Calculated properties

* an isolated pair of neutral K and Sr atoms, lowest electronic state found, classical scattering by the repulsive part of the potential, by centre-of-mass energy: scalar-relativistic r²SCAN (remark: not checked against measurements) momentum-transfer cross section (at 100 eV) 4.53 Å², momentum-transfer cross section (at 300 eV) 2.58 Å², momentum-transfer cross section (at 1000 eV) 1.24 Å², momentum-transfer cross section (at 3000 eV) 0.592 Å²
* the bcc Mo(110) / Ir2Si-terminated MnP-type IrSi(101) junction, listed from the bottom up, matched at 15:4 surface cells, strained by up to 2.7%, close-packed rows parallel: r2SCAN (remark: an idealized interface; a lower structure may exist) interlayer spacing (between the lower Mo and the upper IrSi) 2.32 Å, shortest Mo-Si distance (between the lower Mo and the upper IrSi) 2.56 Å, shortest Mo-Ir distance (between the lower Mo and the upper IrSi) 2.54 Å